First-principles data

Formula	Case	Method	Remark	Thermodynamic charge transition level ε(+1/-1) referenced to the Si₀.₇₅Ge₀.₂₅ valence band maximum [eV]	Distance below the Si₀.₇₅Ge₀.₂₅ CBM of the Fermi level at which charge states +1 and -1 have equal formation energy [eV]	Thermodynamic transition level ε(+1/-1) relative to the valence band maximum of amorphous SiO₂ [eV]	Trap level (+1/-1) below EC of a-SiO₂ [eV]
interstitial H near the interface of SiO₂ on Si₀.₇₅Ge₀.₂₅(001) strained to Si	5.6 Å into the amorphous SiO2 from interface 1, bonded to 1 O at charge +1, bonded to 1 Si at charge -1	hybrid DFT (HSE06)	one site in one model; its depth differs with its charge; this method missed its lab check	0.70	0.21	4.78	2.70